Simulation summary

Compound  Space group  System  Method  Remark  Result
Fe2VN3  P3m1  neutral interstitial carbon atom (C_i), 24-atom supercell  PBEsol  doubtful  largest host-atom relaxation distance 0.651 Å
Ba2SnRuO6  P4/mmm  -  PBEsol  -  N(E) within ~0.4 eV of E_F 0.384 states/eV per atom; spin polarization near the Fermi level 0.19 %; max. atomic spin moment m_s 0.640 μB
In3Ga3P5As  P3m1  neutral antisite arsenic on the gallium sublattice (As_Ga) (site 1 of 3), 36-atom supercell  LDA  -  theoretical electronic gap between occupied and empty levels 0.000 eV
(11-20) ScAlCTe surface  R3m  7.6 Å thick film  MACE-MPA-0 (machine-learned potential)  -  specific surface energy 0.47 J m⁻²